DFT-LDA gives a (110) film of MnNi3Ga (about 8 Å thick (on the ordered crystal's own axes), with Au for the outermost Ni) a theoretical energy gap of 0.00 eV.